Relaxed structures from a DFT study of an O vacancy near the interface of HfO2 on GaN(0001)

They can include metastable forms and reference structures, such as a clean host or a free molecule. Learned potentials proposed many of the starting structures, and made any amorphous part.

A periodic cell (Ga75H4Hf36N75O72, charge -1, net moment 1 μB), relaxed in r2SCAN:
262
Lattice="11.4785 0 0 -0.4415 11.47 0 0.3635 -0.1144 23.3649" pbc="T T T"
N 6.721 0.454 0.059
N 8.968 2.634 0.121
N 5.768 3.453 0.087
N 2.561 4.054 0.087
N 10.257 7.895 0.058
N 0.999 10.283 0.067
N 0.602 1.695 0.179
N 10.986 4.746 0.165
N 4.846 6.439 0.159
N 1.813 7.06 0.222
N 6.986 8.668 0.195
N 4.139 9.382 0.169
N 8.008 5.666 0.269
N 9.341 10.973 0.266
N 3.672 1.034 0.351
Ga 4.365 4.625 0.748
Ga 0.531 8.469 0.717
Ga 8.818 9.113 0.662
Ga 8.486 0.877 0.788
Ga 5.403 1.683 0.848
Ga 7.548 3.824 0.801
Ga 9.833 6.138 0.816
Ga 5.826 10.11 0.823
Ga 2.797 10.646 0.758
Ga 0.117 0 0.911
Ga 2.259 2.262 0.918
Ga 10.744 2.955 0.869
Ga 1.235 5.282 0.858
Ga 6.627 6.895 0.947
Ga 3.54 7.673 0.939
N 8.456 0.804 2.741
N 4.425 4.623 2.735
N 0.492 8.446 2.705
N 8.869 9.187 2.681
N 2.713 10.719 2.741
N 0.056 -0.002 2.825
N 5.373 1.591 2.785
N 2.266 2.313 2.84
N 10.664 3.049 2.817
N 7.562 3.86 2.76
N 1.341 5.359 2.795
N 9.764 6.147 2.771
N 6.651 6.902 2.848
N 3.558 7.68 2.848
N 5.802 10.024 2.776
Ga 6.699 0.318 3.422
Ga 3.605 1.028 3.407
Ga 8.884 2.575 3.419
Ga 5.783 3.381 3.403
Ga 2.684 4.109 3.434
Ga 11.061 4.849 3.434
Ga 8.008 5.635 3.434
Ga 4.874 6.386 3.437
Ga 1.771 7.157 3.414
Ga 10.198 7.946 3.373
Ga 7.121 8.721 3.393
Ga 4.04 9.479 3.417
Ga 0.958 10.197 3.413
Ga 9.305 10.956 3.39
Ga 0.495 1.786 3.463
N 10.188 7.937 5.342
N 9.305 10.979 5.35
N 6.683 0.292 5.366
N 3.584 1.038 5.358
N 0.476 1.802 5.397
N 8.873 2.573 5.374
N 5.786 3.36 5.356
N 2.679 4.111 5.381
N 11.064 4.862 5.383
N 7.992 5.641 5.384
N 4.886 6.405 5.378
N 1.783 7.158 5.371
N 7.11 8.708 5.353
N 4.025 9.461 5.366
N 0.929 10.212 5.369
Ga 11.508 0.014 6.005
Ga 8.443 0.789 6.023
Ga 5.353 1.562 5.975
Ga 2.247 2.311 5.99
Ga 10.632 3.083 6.035
Ga 7.558 3.851 6.012
Ga 4.451 4.621 5.991
Ga 1.341 5.377 6.026
Ga 9.762 6.157 6.014
Ga 6.657 6.93 5.993
Ga 3.552 7.681 5.993
Ga 0.463 8.434 6.012
Ga 8.87 9.206 6.015
Ga 5.788 9.977 6.001
Ga 2.695 10.726 5.999
N 5.351 1.553 7.918
N 2.234 2.312 7.932
N 4.449 4.625 7.931
N 2.683 10.724 7.949
N 11.494 0.029 7.957
N 8.436 0.786 7.981
N 10.631 3.085 7.989
N 7.564 3.853 7.97
N 1.326 5.37 7.99
N 9.758 6.155 7.969
N 6.639 6.945 7.951
N 3.537 7.683 7.953
N 0.45 8.432 7.969
N 8.862 9.213 7.977
N 5.769 9.98 7.955
Ga 3.581 1.053 8.528
Ga 5.772 3.338 8.527
Ga 2.684 4.093 8.535
Ga 6.665 0.285 8.599
Ga 0.471 1.806 8.623
Ga 8.889 2.557 8.645
Ga 7.98 5.675 8.55
Ga 4.869 6.415 8.562
Ga 1.776 7.161 8.595
Ga 10.161 7.932 8.644
Ga 7.096 8.73 8.621
Ga 4.014 9.456 8.592
Ga 0.9 10.227 8.557
Ga 11.03 4.853 8.681
Ga 9.309 10.985 8.655
N 3.601 1.055 10.458
N 5.766 3.346 10.462
N 2.706 4.075 10.478
N 7.958 5.707 10.49
N 4.838 6.419 10.523
N 0.9 10.221 10.496
N 6.66 0.288 10.557
N 0.501 1.789 10.569
N 8.868 2.554 10.618
N 1.753 7.141 10.578
N 10.142 7.941 10.608
N 7.078 8.761 10.578
N 4.006 9.453 10.564
N 9.314 10.998 10.631
N 11.007 4.845 10.668
Ga 7.54 3.897 10.948
Ga 2.668 10.757 11.041
Ga 5.341 1.579 11.138
Ga 2.276 2.292 11.07
Ga 4.461 4.612 11.072
Ga 1.345 5.294 11.069
Ga 6.623 6.97 11.081
Ga 0.431 8.471 11.11
Ga 11.538 0.016 11.222
Ga 8.406 0.767 11.228
Ga 3.512 7.683 11.177
Ga 5.748 10.023 11.248
Ga 9.684 6.163 11.289
Ga 8.839 9.22 11.351
Ga 10.642 3.02 11.554
O 7.425 4.102 12.786
O 2.54 10.992 12.846
O 1.761 5.175 12.91
O 6.299 7.025 12.919
H 8.778 9.32 12.904
O 5.278 1.539 12.96
O 2.398 2.37 13
O 4.551 4.512 12.969
O 0.614 8.58 12.989
O 0.291 -0.006 13.109
O 9.355 6.3 13.105
O 3.333 7.797 13.086
O 8.166 0.73 13.192
O 5.636 10.086 13.15
Hf 1.476 6.981 13.882
Hf 0.464 1.787 14.032
Hf 7.983 2.624 14.009
Hf 6.237 5.264 14.036
Hf 3.919 0.777 14.148
Hf 2.983 3.996 14.089
Hf 5.13 8.29 14.087
Hf 1.263 10.13 14.312
Hf 7.003 11.022 14.773
O 9.256 3.832 14.942
O 11.455 5.901 14.904
O 4.858 6.399 14.876
O 6.931 8.911 14.934
O 1.892 0.74 15.046
O 6.362 3.431 15.008
Hf 9.425 6 15
O 3.138 10.385 15.152
O 1.339 3.26 15.259
O 2.513 5.711 15.297
O 10.513 1.62 15.403
O 5.579 0.406 15.475
O 3.912 2.511 15.48
O 7.426 5.979 15.54
O 1.471 8.183 15.456
O 7.836 1.503 15.758
O -0.107 10.068 15.761
O 8.675 10.585 15.877
O 4.443 8.483 16.109
O 9.657 7.765 16.168
Hf 0.867 4.9 16.448
Hf 3.793 6.681 16.584
Hf 7.937 8.762 16.647
Hf 10.785 0.041 16.707
Hf 5.897 2.192 16.662
Hf 9.307 2.911 16.845
Hf 4.273 10.435 16.852
O 6.353 10.182 17.012
Hf 2.523 2.145 17.113
O 9.265 5.079 17.106
O 5.079 5.248 17.122
Hf 0.084 8.458 17.122
O 2.534 4.319 17.398
O 0.836 1.171 17.546
O 7.402 3.287 17.519
O 11.229 3.649 17.55
Hf 7.136 5.351 17.639
O 3.502 0.439 17.719
O 0.321 6.405 17.652
O 7.061 7.41 17.923
O 1.806 8.895 17.977
O 9.812 1.31 18.064
O 6.021 0.746 18.231
O 4.43 2.728 18.162
O 10.652 10.054 18.167
O 3.44 6.672 18.615
O 8.228 9.532 18.67
O 4.496 9.66 18.736
Hf 3.961 4.66 18.878
Hf 10.29 5.487 18.875
Hf 6.422 10.493 19.113
Hf 11.489 2.198 19.195
O 10.164 7.546 19.239
O 2.054 2.658 19.278
O 5.957 4.81 19.321
O 8.325 5.679 19.29
Hf 4.37 1.035 19.643
Hf 2.909 8.671 19.554
O 10.014 3.59 19.657
Hf 7.975 7.612 19.822
Hf 9.712 10.403 19.929
O 11.45 0.51 20.329
O 8.398 0.112 20.377
O 6.451 8.896 20.444
O 2.564 10.51 20.366
O 5.773 -0.04 20.682
O 5.592 2.412 20.696
O 1.631 5.008 20.662
O 1.459 7.639 20.791
O 4.06 4.622 21.002
O 4.054 7.666 21.037
O 11.365 9.713 21.01
O 10.272 5.768 21.109
O 9.094 8.792 21.118
O 2.971 1.391 21.237
Hf 6.211 4.375 21.234
O 11.664 2.843 21.27
O 7.952 3.304 21.296
O 6.901 6.461 21.309
Hf 10.916 7.736 21.258
Hf 7.144 1.266 21.454
Hf 2.118 3.239 21.466
Hf 1.144 11.216 21.496
Hf 9.988 3.849 21.709
Hf 2.741 6.307 21.651
Hf 5.759 8.022 22.079
H 8.252 5.789 22.644
H 9.748 10.919 22.615
H 3.983 1.012 22.698

A periodic cell (Ga75H4Hf36N75O72, charge +2), relaxed in r2SCAN:
262
Lattice="11.4785 0 0 -0.4415 11.47 0 0.3635 -0.1144 23.3649" pbc="T T T"
N 6.736 0.471 0.085
N 5.779 3.491 0.106
N 2.574 4.101 0.089
N 10.278 7.91 0.056
N 1.005 10.319 0.073
N 0.623 1.792 0.214
N 8.966 2.676 0.169
N 10.995 4.784 0.178
N 4.862 6.477 0.201
N 1.834 7.084 0.24
N 7.005 8.691 0.196
N 4.148 9.41 0.174
N 8.013 5.698 0.291
N 9.364 11.019 0.263
N 3.68 1.081 0.373
Ga 8.842 9.143 0.633
Ga 4.378 4.662 0.749
Ga 0.548 8.492 0.706
Ga 2.813 10.686 0.746
Ga 8.497 0.913 0.802
Ga 5.417 1.721 0.845
Ga 7.546 3.865 0.82
Ga 9.838 6.164 0.82
Ga 5.835 10.124 0.818
Ga 0.143 0.069 0.898
Ga 2.289 2.327 0.945
Ga 10.739 3.017 0.892
Ga 1.245 5.316 0.871
Ga 3.547 7.712 0.945
Ga 6.644 6.929 0.965
N 4.435 4.663 2.749
N 0.501 8.486 2.707
N 8.883 9.229 2.674
N 2.725 10.757 2.743
N 0.07 0.049 2.833
N 8.464 0.842 2.76
N 5.385 1.629 2.793
N 7.565 3.902 2.787
N 1.346 5.4 2.817
N 9.769 6.19 2.787
N 5.812 10.06 2.784
N 2.278 2.355 2.879
N 10.669 3.093 2.861
N 6.663 6.945 2.868
N 3.566 7.722 2.862
Ga 6.704 0.353 3.42
Ga 3.624 1.059 3.398
Ga 8.88 2.615 3.42
Ga 5.785 3.419 3.406
Ga 2.697 4.16 3.432
Ga 11.067 4.902 3.436
Ga 8.014 5.678 3.44
Ga 4.882 6.429 3.435
Ga 1.78 7.202 3.408
Ga 10.207 7.993 3.364
Ga 7.135 8.765 3.386
Ga 4.05 9.517 3.415
Ga 0.974 10.235 3.394
Ga 9.314 10.994 3.372
Ga 0.504 1.83 3.472
N 10.194 7.992 5.347
N 6.689 0.336 5.375
N 3.601 1.069 5.361
N 8.862 2.616 5.395
N 5.784 3.399 5.37
N 2.689 4.163 5.388
N 11.067 4.922 5.403
N 7.994 5.688 5.396
N 4.89 6.45 5.382
N 1.787 7.204 5.375
N 7.118 8.756 5.355
N 4.028 9.508 5.375
N 0.943 10.247 5.367
N 9.302 11.02 5.35
N 0.481 1.845 5.463
Ga 2.302 2.362 5.939
Ga 11.506 0.008 5.956
Ga 8.443 0.824 6.023
Ga 5.362 1.602 5.983
Ga 10.605 3.156 5.983
Ga 7.545 3.906 6.009
Ga 4.461 4.673 5.992
Ga 1.357 5.428 6.014
Ga 9.755 6.222 6.007
Ga 6.657 6.982 5.985
Ga 3.557 7.726 5.987
Ga 0.471 8.473 6.013
Ga 8.869 9.248 6.019
Ga 5.793 10.02 5.995
Ga 2.702 10.765 6.009
N 5.346 1.597 7.934
N 2.269 2.353 7.931
N 4.446 4.667 7.933
N 6.639 6.999 7.944
N 3.538 7.724 7.947
N 5.774 10.029 7.95
N 11.494 0.043 7.965
N 8.438 0.83 7.999
N 10.616 3.144 8.037
N 7.552 3.911 7.981
N 1.346 5.412 7.984
N 9.754 6.219 7.971
N 0.455 8.478 7.98
N 8.867 9.272 7.99
N 2.676 10.773 7.971
Ga 0.488 1.838 8.171
Ga 5.758 3.385 8.539
Ga 6.654 0.324 8.605
Ga 3.596 1.082 8.574
Ga 8.829 2.604 8.616
Ga 2.696 4.139 8.551
Ga 11.055 4.963 8.623
Ga 7.97 5.741 8.552
Ga 4.872 6.459 8.556
Ga 1.785 7.208 8.6
Ga 7.093 8.779 8.622
Ga 4.023 9.494 8.581
Ga 0.911 10.253 8.6
Ga 10.167 7.997 8.658
Ga 9.303 11.03 8.69
N 3.579 1.1 10.517
N 5.752 3.392 10.472
N 2.695 4.064 10.483
N 7.944 5.789 10.486
N 4.832 6.448 10.502
N 4.011 9.489 10.536
N 0.878 10.267 10.545
N 6.65 0.347 10.559
N 11.029 4.927 10.634
N 1.749 7.16 10.573
N 10.149 8.002 10.623
N 7.073 8.822 10.574
N 8.831 2.626 10.65
N 9.326 11.063 10.664
Ga 10.612 3.13 11.043
Ga 7.486 4.016 10.988
Ga 4.447 4.663 11.106
Ga 1.397 5.319 11.11
Ga 6.586 7.046 11.117
Ga 2.673 10.765 11.052
Ga 5.356 1.639 11.179
Ga 2.306 2.34 11.245
Ga 3.522 7.719 11.16
Ga 0.444 8.479 11.187
Ga 8.388 0.792 11.266
Ga 9.654 6.247 11.288
Ga 5.736 10.067 11.26
Ga 11.51 -0.051 11.433
Ga 8.818 9.259 11.365
N 0.424 1.896 11.581
O 7.278 4.278 12.8
O 1.789 5.011 12.921
O 6.186 7.196 12.919
H 8.739 9.38 12.917
O 2.605 10.916 12.857
O 4.524 4.606 12.979
O 3.3 7.825 13.01
O 5.521 1.701 13.051
O 2.716 2.227 13.112
O 9.385 6.288 13.087
O 0.628 8.419 13.064
O 5.566 10.254 13.133
O 8.196 0.815 13.162
O -0.086 11.131 13.273
Hf 7.492 2.656 13.949
Hf 1.528 6.791 13.892
Hf 0.721 1.538 13.992
Hf 4.082 0.659 14.114
Hf 6.14 5.533 14.064
Hf 4.88 8.524 14.204
Hf 3.182 3.863 14.257
Hf 1.414 9.904 14.384
O 9.083 3.719 14.741
Hf 7.097 11.032 14.737
O 11.459 5.822 14.904
O 4.711 6.587 14.895
O 6.799 8.974 14.903
Hf 9.423 5.914 14.983
O 3.451 10.17 15.016
O 2.073 0.513 15.062
O 6.16 3.612 15.12
O 1.414 3.097 15.219
O 10.663 1.488 15.268
O 2.541 5.509 15.324
O 1.913 7.979 15.431
O 5.646 0.382 15.512
O 7.418 6.168 15.525
O 3.949 2.35 15.57
O 7.795 1.506 15.681
O 8.719 10.47 15.798
O 0.062 9.828 15.854
O 9.651 7.683 16.194
O 4.552 8.485 16.341
Hf 0.869 4.721 16.411
Hf 9.279 2.8 16.64
Hf 3.559 6.839 16.62
Hf 7.846 8.625 16.583
Hf 10.399 11.382 16.616
Hf 5.874 2.135 16.776
Hf 4.39 10.434 16.935
O 9.245 4.968 16.969
O 4.98 5.335 17.107
O 6.45 10.17 17.08
Hf 2.522 2.028 17.204
Hf -0.043 8.307 17.342
O 0.831 1.05 17.525
O 7.42 3.226 17.477
O 11.162 3.51 17.464
O 2.481 4.161 17.464
Hf 7.074 5.304 17.555
O 0.354 6.234 17.616
O 3.501 0.323 17.775
O 9.788 1.198 17.898
O 7.009 7.35 17.929
O 1.808 8.68 17.972
O 4.388 2.633 18.25
O 10.655 10.015 18.187
O 6.008 0.668 18.258
O 3.391 6.633 18.663
O 8.263 9.4 18.664
Hf 4 4.658 18.813
Hf 10.264 5.371 18.779
O 4.523 9.638 18.802
Hf 11.381 2.073 19.146
O 10.285 7.489 19.129
O 6.003 4.669 19.247
O 8.323 5.626 19.165
Hf 6.488 10.412 19.154
O 1.884 2.545 19.338
O 9.997 3.541 19.625
Hf 2.924 8.592 19.575
Hf 4.364 0.892 19.726
Hf 7.98 7.52 19.801
Hf 9.71 10.292 19.937
O 11.417 0.411 20.328
O 2.579 10.473 20.34
O 8.423 0.033 20.373
O 6.49 8.814 20.444
O 5.372 11.339 20.73
O 5.577 2.315 20.758
O 1.566 4.933 20.81
O 1.494 7.564 20.811
O 4.11 4.662 20.942
O 10.185 5.736 21.042
O 11.392 9.607 20.985
O 4.062 7.63 21.068
O 9.132 8.647 21.09
Hf 6.189 4.304 21.185
O 2.947 1.33 21.261
O 11.518 2.711 21.291
O 7.952 3.221 21.283
O 6.883 6.377 21.287
Hf 10.959 7.628 21.257
Hf 7.162 1.203 21.459
Hf 1.947 3.12 21.496
Hf 1.135 11.133 21.452
Hf 9.929 3.822 21.68
Hf 2.775 6.212 21.686
Hf 5.765 7.978 22.081
H 9.768 11.012 22.615
H 3.966 1.068 22.722
H 8.238 5.802 22.664

A periodic cell (Ga75H4Hf36N75O72, charge +1, net moment 1 μB), relaxed in r2SCAN:
262
Lattice="11.4785 0 0 -0.4415 11.47 0 0.3635 -0.1144 23.3649" pbc="T T T"
N 6.734 0.473 0.081
N 5.777 3.497 0.1
N 2.575 4.113 0.077
N 10.278 7.915 0.054
N 1.006 10.322 0.064
N 0.63 1.805 0.192
N 8.963 2.681 0.16
N 10.995 4.792 0.166
N 4.861 6.483 0.203
N 1.833 7.089 0.238
N 7.004 8.695 0.193
N 4.146 9.414 0.17
N 9.363 11.025 0.249
N 8.011 5.704 0.287
N 3.682 1.085 0.365
Ga 8.842 9.15 0.635
Ga 0.547 8.496 0.708
Ga 2.811 10.692 0.748
Ga 8.496 0.917 0.799
Ga 5.416 1.726 0.845
Ga 7.544 3.87 0.818
Ga 4.378 4.668 0.75
Ga 9.837 6.168 0.817
Ga 5.833 10.127 0.819
Ga 0.143 0.078 0.881
Ga 2.296 2.336 0.936
Ga 10.738 3.026 0.882
Ga 1.243 5.321 0.872
Ga 3.543 7.717 0.947
Ga 6.644 6.935 0.968
N 4.431 4.671 2.747
N 0.499 8.497 2.705
N 8.88 9.239 2.671
N 2.72 10.766 2.741
N 0.068 0.057 2.806
N 8.461 0.847 2.751
N 5.38 1.636 2.789
N 10.664 3.103 2.837
N 7.559 3.91 2.779
N 1.346 5.408 2.812
N 9.765 6.2 2.778
N 5.808 10.066 2.782
N 2.278 2.365 2.859
N 6.659 6.954 2.868
N 3.563 7.73 2.862
Ga 6.701 0.362 3.421
Ga 3.615 1.071 3.405
Ga 8.879 2.622 3.413
Ga 5.78 3.426 3.407
Ga 2.691 4.162 3.438
Ga 11.064 4.909 3.431
Ga 8.012 5.685 3.438
Ga 4.878 6.435 3.438
Ga 1.775 7.211 3.413
Ga 10.205 8.001 3.365
Ga 7.133 8.775 3.39
Ga 4.044 9.527 3.42
Ga 0.964 10.25 3.401
Ga 9.319 11.006 3.376
Ga 0.501 1.839 3.455
N 10.191 8.003 5.344
N 9.309 11.035 5.348
N 6.68 0.345 5.373
N 3.584 1.084 5.362
N 0.473 1.858 5.401
N 8.855 2.623 5.373
N 5.776 3.407 5.365
N 2.679 4.163 5.386
N 11.064 4.933 5.383
N 7.989 5.696 5.389
N 4.884 6.456 5.383
N 1.78 7.217 5.375
N 7.117 8.766 5.356
N 4.021 9.518 5.377
N 0.93 10.269 5.369
Ga 11.509 0.064 5.994
Ga 8.441 0.834 6.017
Ga 5.346 1.61 5.984
Ga 2.255 2.361 5.971
Ga 10.616 3.15 5.978
Ga 7.544 3.91 6
Ga 4.448 4.673 5.995
Ga 1.35 5.434 6.011
Ga 9.756 6.228 6
Ga 6.654 6.989 5.985
Ga 3.551 7.734 5.99
Ga 0.465 8.494 6.018
Ga 8.873 9.267 6.021
Ga 5.788 10.03 5.997
Ga 2.69 10.78 6.015
N 5.333 1.602 7.935
N 2.233 2.356 7.924
N 10.576 3.186 7.939
N 4.434 4.671 7.936
N 6.634 7.007 7.942
N 3.533 7.731 7.949
N 5.768 10.035 7.949
N 11.495 0.089 7.966
N 8.432 0.834 7.99
N 7.534 3.922 7.966
N 1.343 5.421 7.978
N 9.747 6.239 7.96
N 0.453 8.495 7.985
N 8.867 9.286 7.992
N 2.669 10.781 7.978
Ga 0.444 1.898 8.517
Ga 5.751 3.39 8.535
Ga 2.679 4.125 8.549
Ga 7.969 5.745 8.541
Ga 6.651 0.334 8.599
Ga 3.567 1.105 8.572
Ga 8.833 2.621 8.582
Ga 11.041 4.961 8.597
Ga 4.867 6.461 8.552
Ga 1.777 7.212 8.598
Ga 7.094 8.789 8.617
Ga 4.015 9.504 8.58
Ga 0.888 10.286 8.604
Ga 10.165 8.007 8.658
Ga 9.322 11.051 8.687
N 3.574 1.103 10.524
N 5.767 3.391 10.471
N 2.698 4.047 10.492
N 7.952 5.783 10.478
N 4.836 6.443 10.499
N 4.013 9.488 10.537
N 6.654 0.347 10.555
N 8.859 2.617 10.615
N 11.038 4.897 10.609
N 1.751 7.155 10.575
N 10.153 7.989 10.626
N 7.077 8.821 10.57
N 0.873 10.274 10.561
N 9.345 11.061 10.675
Ga 10.718 3.023 10.902
Ga 7.519 3.999 10.972
Ga 2.673 10.765 11.05
Ga 4.451 4.653 11.098
Ga 1.392 5.304 11.102
Ga 6.595 7.04 11.105
Ga 8.402 0.801 11.244
Ga 5.359 1.64 11.174
Ga 3.525 7.713 11.152
Ga 0.446 8.477 11.188
Ga 2.284 2.324 11.274
Ga 9.674 6.213 11.276
Ga 5.742 10.068 11.252
Ga 8.825 9.255 11.36
Ga 11.52 -0.048 11.491
N 0.435 1.885 11.825
O 7.296 4.271 12.789
O 1.81 5.002 12.922
O 6.199 7.194 12.911
H 8.728 9.378 12.914
O 2.612 10.904 12.859
O 4.544 4.604 12.976
O 3.313 7.812 13.007
O 5.547 1.696 13.052
O 2.769 2.213 13.137
O 9.398 6.276 13.081
O 0.642 8.404 13.069
O 5.574 10.252 13.13
O 8.209 0.809 13.152
O -0.078 11.088 13.338
Hf 7.503 2.651 13.935
Hf 1.546 6.779 13.886
Hf 0.728 1.528 14.027
Hf 6.16 5.531 14.048
Hf 4.098 0.646 14.106
Hf 4.885 8.517 14.199
Hf 3.213 3.853 14.255
Hf 1.424 9.895 14.393
O 9.089 3.717 14.744
Hf 7.108 11.027 14.715
O 11.473 5.811 14.907
O 4.727 6.576 14.89
O 6.804 8.969 14.896
Hf 9.436 5.9 14.973
O 3.477 10.146 15.008
O 2.12 0.498 15.087
O 6.177 3.612 15.113
O 1.444 3.074 15.247
O 10.653 1.484 15.29
O 2.554 5.492 15.329
O 1.937 7.961 15.433
O 5.659 0.367 15.511
O 7.431 6.17 15.521
O 3.98 2.347 15.58
O 7.799 1.497 15.672
O 8.722 10.457 15.793
O 0.078 9.812 15.874
O 9.658 7.673 16.196
O 4.57 8.471 16.343
Hf 0.882 4.71 16.413
Hf 9.287 2.788 16.634
Hf 3.572 6.828 16.613
Hf 7.846 8.61 16.574
Hf 10.397 11.364 16.619
Hf 5.883 2.123 16.767
Hf 4.4 10.421 16.929
O 9.247 4.96 16.969
O 4.987 5.317 17.102
O 6.456 10.152 17.086
Hf 2.529 2.01 17.186
Hf -0.046 8.293 17.352
O 0.834 1.037 17.521
O 7.426 3.214 17.473
O 11.164 3.501 17.46
O 2.483 4.145 17.478
Hf 7.082 5.291 17.547
O 0.359 6.22 17.621
O 3.507 0.307 17.772
O 9.788 1.182 17.901
O 7.012 7.338 17.926
O 1.806 8.665 17.977
O 10.653 10.004 18.193
O 6.013 0.656 18.254
O 4.389 2.617 18.251
O 3.402 6.623 18.656
O 8.264 9.387 18.666
Hf 4.009 4.645 18.809
Hf 10.264 5.36 18.773
O 4.526 9.622 18.799
Hf 11.38 2.06 19.14
O 10.284 7.479 19.128
O 6.012 4.653 19.24
O 8.323 5.617 19.162
Hf 6.488 10.399 19.153
O 1.877 2.527 19.345
O 9.994 3.533 19.617
Hf 2.929 8.573 19.573
Hf 4.365 0.886 19.718
Hf 7.98 7.509 19.799
Hf 9.708 10.28 19.941
O 11.417 0.399 20.328
O 2.583 10.456 20.334
O 8.423 0.022 20.375
O 6.488 8.802 20.443
O 5.37 11.331 20.725
O 5.573 2.308 20.758
O 1.57 4.912 20.812
O 1.494 7.543 20.808
O 4.123 4.667 20.936
O 10.18 5.73 21.036
O 11.395 9.592 20.978
O 4.06 7.616 21.072
O 9.132 8.635 21.09
Hf 6.19 4.3 21.182
O 2.947 1.315 21.258
O 11.499 2.698 21.284
O 7.95 3.211 21.274
O 6.882 6.369 21.287
Hf 10.962 7.617 21.259
Hf 1.14 11.117 21.442
Hf 7.158 1.196 21.456
Hf 1.928 3.096 21.501
Hf 9.919 3.817 21.674
Hf 2.776 6.19 21.692
Hf 5.761 7.976 22.084
H 9.757 11.014 22.601
H 3.97 1.066 22.713
H 8.233 5.809 22.66
